DFT results

HSE06 run on SbPbF7 (space group P-1), external pressure of 1 GPa finished: calculated VBM–CBM gap = 5.4 eV
r2SCAN+D3(BJ) run on TaY2N3O (space group Immm), external pressure of 10 GPa finished: calculated VBM–CBM gap = 0.4 eV
RS-DDH run on mercury chloride (HgCl2) (space group Pnma), biaxially strained by +3% in the (100) plane finished: calculated VBM–CBM gap = 5.6 eV [expt.: unstrained HgCl2 (Pnma): band gap 4.4 eV]
HLE17 run on Ni-Au-Ga compound Ni3Au2Ga (space group Cmmm) finished: calculated VBM–CBM gap = 0.0 eV